We ran r2SCAN meta-GGA on Fr2TlRhF6 [Fm-3m] and found that its volume per atom is 20.1 Å³ per atom. We ran r2SCAN meta-GGA on Pt5AlSb [P4/mmm] and found that its mean Bader atomic volume of platinum is 18.9 Å^3, its mean Bader atomic volume of aluminum is 5.1 Å^3 and its mean Bader atomic volume of antimony is 17.0 Å^3. We ran r2SCAN meta-GGA on ordered In0.5Ga0.5Sn2 [Immm] (remark: elastically unstable) and found that its C44 is 12.3 GPa, its C55 is -1.7 GPa and its C66 is 13.8 GPa. We ran r2SCAN meta-GGA on Ba2LaTaO6 [R-3] and found that its EFG Vzz (Ba) is 5.83 ×10²¹ V/m², its ηQ(Ba) is 0.00, its Ba quadrupolar coupling magnitude is 33.3 MHz, its Ba NQR frequency ν_NQR (highest line) is 16.6 MHz, its EFG Vzz (La) is 6.87 ×10²¹ V/m² and its ηQ(La) is 0.00. We ran r2SCAN meta-GGA on lead titanate [P2/c] and found that its electron DOS effective mass is 1.4 m_e, its conduction band effective density of states Nc at room temperature is 4.3e+19 cm⁻³, its energy difference between the first and second conduction bands is 0.29 eV, its effective mass of holes is 1.2 m_e, its density of states effective mass of holes is 1.4 m_e and its VB effective density of states at room temperature is 4.3e+19 cm⁻³. We ran r2SCAN meta-GGA on Ca3Au2In [P4/mmm] and found that its DOS at EF is 0.53 per eV per atom. When Sr6RhPt [Amm2] is calculated with r²SCAN+rVV10, the ε2^inter(0.5 eV) is 49, the ε2^inter(0.75 eV) is 35, the ε2^inter(1 eV) is 25, the ε2^inter(1.25 eV) is 20, the ε2^inter(1.5 eV) is 16 and the ε2^inter(2 eV) is 10. We ran r2SCAN meta-GGA on Ag3Bi2SnSe6 [C2/m] and found that its CIELAB lightness L* is 78, its a* coordinate in CIELAB color space is -3, its b* (CIELAB color) is -5 and its CIELAB chroma C* is 5.